Calculated properties

Formula	Symmetry	System	Theory	Remark	Result
diffusion of Al along the Σ11 (332)[11̄0] symmetric tilt GB in fcc Cu	-	-	PBEsol	the same calculation in r2SCAN missed its lab check	diffusion activation energy along [11̄0], including any defect formation 1.27 eV; diffusion activation energy along [113̄], including any defect formation 1.71 eV
reaction IrCp(CO)2* → IrCp(CO)* + CO* on Ir(111) precovered with 7.4 O per nm²	-	supercell area of 1.61 nm²	harmonic transition-state theory on RPBE//rev-vdW-DF2	may be too fast, as any rise to the separated fragments isn't counted	log10 of the forward rate constant in s⁻¹ at 200 °C 11.8; log10 of the forward rate constant in s⁻¹ at 300 °C 11.9; log10 of the forward rate constant in s⁻¹ at 400 °C 12.0; common logarithm of the reaction probability per surface collision from the gas phase at 300 °C, layer blocking not included -5.2
one adsorbed rhodium atom at a step with a triangular microfacet (B type) on the (111) surface of gold	-	-	PBEsol	the same calculation in r2SCAN+rVV10 missed its lab check on metal adatoms; the adatom is metastable, as it's lower once it enters or rearranges the surface; functionals disagree on its spin	adatom adsorption energy at the lower step edge, referenced to the isolated atom (negative if bound) -4.804 eV
amorphous InGaZnO₄ with 6.9 OH/nm²	-	band of the torsion of OH bonded to Ga (mixed with the skeletal bend at Si bonded to four O; Ga-O stretch of O bonded to Ga and Si; 2 modes per cell) at the reacting site after the step O-H* + Si(OEt)4 → O-Si(OEt)3* + EtOH, 1.2 nm² surface cell	PBEsol	not checked against measurements; one small patch, and a learned potential made the glass; the product may have lower forms; rough, from few k-points	absolute IR intensity A per cell (E ∥ surface, both directions summed) 99 km/mol
Cl-covered Ge(001)-2×1	-	reaction Sn (second layer) + Ge (top layer) → Sn (top layer) + Ge (second layer) (direct exchange between the top two layers; the two bonded atoms swap places directly, with no adatom or vacancy to help), 2.56 nm² cell	transition-state theory on HSE06-D3(BJ)//r2SCAN+rVV10	not checked against measurements; a structure isn't fully relaxed; its electronic state is in doubt	base-10 logarithm of the barrier-crossing rate constant in s⁻¹ at 300 °C -8.1; base-10 logarithm of the barrier-crossing rate constant in s⁻¹ at 400 °C -4.8; base-10 logarithm of the barrier-crossing rate constant in s⁻¹ at 500 °C -2.3
amorphous SiO₂ with 4.1 OH/nm²	-	band of the Si-O stretch of OH bonded to Si (mixed with the antisymmetric Si-O stretch of OH bonded to Si; bend of OH bonded to Si; the higher in wavenumber of 2 such; one mode per cell), 1.5 nm² surface cell	PBEsol	one small patch, and a learned potential made the glass	average length of the stretching bonds 1.600 Å
indium gallium oxide (amorphous, 3 In per 1 Ga)	-	In atom (bonded to 5 O; 3.88 Å from the defect) at interstitial H (charge -1; as a hydroxyl; nearest metals Ga at 2.4 Å, In at 2.4 Å, In at 2.5 Å, In at 2.7 Å and In at 3.5 Å)	r2SCAN	not checked against measurements; a learned potential made the glass; metals trap two of the electrons, and in HSE06 such forms are almost never as stable as charge +1; includes a lasting rearrangement of the glass; without the cell's charged background, about 0.2 eV higher per unit of positive charge; with the core hole its sign may differ	initial-state ΔBE(In 1s) vs. the In mean in the defect-free film 0.32 eV; initial-state ΔBE(In 1s) vs. the same atom without the defect 0.17 eV
amorphous phase of In-Ga-Zn-O with 1:1:4 cation stoichiometry	-	O atom (bonded to 1 In and 3 Zn at 1.96 to 2.18 Å), defect-free quenched configuration #5	LAK on r2SCAN geometries	such values missed their lab check; a learned potential made the glass	¹⁷O NMR quadrupolar coupling parameter C_Q -1.23 MHz
BN	F-43m	O on N's site next to interstitial H, charge +1, spin 1/2, about C3v symmetry, nucleus: N with 4 B at 1.52 to 1.58 Å, 3.26 Å from the atom with the most spin, mean of 3 alike	r2SCAN on HSE06 geometries	this charge is never the stable one; in a test radical the isotropic part was over 25% off the all-electron value	a_iso(¹⁴N) 0.62 MHz; dipolar hyperfine coupling T of ¹⁴N (A∥ = A_iso + 2T) 0.28 MHz
the reaction chd* → cyclo[CH2CHCHCHCHCH]* + H* on Ru(0001) precovered with 1.9 (Cp) per nm²	-	1.59 nm² cell, chd: 1,3-cyclohexadiene	rev-vdW-DF2	this method missed its lab check on clean surfaces' barriers; the clean surface's cell may differ in width	coverage-induced shift of the transition-state energy from its clean-surface value, both relative to the gas phase 0.51 eV
GaF₃(011̄2) (6-fold coordinated site)	-	reaction Ga(C2H5)* + F* + C2H6(g) → Ga(C2H5)2* + HF(g) at a top Ga atom (originally bonded to 6 F), 2.01 nm² supercell	rev-vdW-DF2//r2SCAN+rVV10	not checked against measurements; a state may be metastable	reaction energy for uptake of the ligand 2.20 eV
Al(CH3)2(Cp)(ads) → Al(CH₃)₂(ads) + Cp(ads) on CoAl(110) with Al/Co termination	-	-	optB88-vdW//rev-vdW-DF2	the same calculation in rev-vdW-DF2 missed its lab check; an adsorbate's ring lies on the surface, and has nearly left its metal; a lower path, on which other bonds change too, may exist; further bonds break past the saddle	activation barrier relative to the adsorbed reactant 0.18 eV
zinc-blende indium(III) phosphide	F4̄3m, no. 216	Be_In, lowest-energy configuration for each charge state	r2SCAN	-	triply degenerate eigenvalue of the elastic dipole tensor (q = -1, EF = Ev, > 0 for dilatation of the crystal) -10.9 eV
near-interfacial H_i defect in an a-HfO₂/a-SiO₂ stack	-	site in a-HfO₂ at 4.0 Å from interface no. 1, bound to 1 O in the +2 state and to 3 Hf in the -1 state	TASK	one site in one model; shallow levels aren't counted; its depth differs with its charge	stable defect charge at EF − EV = 0, with EV that of a-HfO₂ 1 e; stable defect charge for the Fermi level at the bottom of the conduction band of amorphous HfO₂ -1 e
cubic Sc2O3	Ia-3	Re on Sc's site, on the 8a site with 6 O neighbours at a mean 2.12 Å	r2SCAN	the spin is unsure	unpaired-electron count n_unp at a net charge of +4 0.0; unpaired-electron count n_unp at a net charge of +3 1; unpaired-electron count n_unp at a net charge of +2 2; unpaired-electron count n_unp at a net charge of +1 3; unpaired-electron count n_unp at a net charge of 0 2; unpaired-electron count n_unp at a net charge of -1 1
(0001) surface of β-Si₃N₄ bearing 6.0 NH₂ and 6.0 NH per square nanometer	-	band of the N-H stretch of weakly hydrogen-bonded NH2 bonded to Hf and Si (the higher in wavenumber of 2 such; one mode per cell) at the reacting site after the step N-H* + HfBr4 → N-HfBr3* + HBr, 1.5 nm² surface cell	PBEsol	the product may have lower forms	average length of the stretching bonds 1.027 Å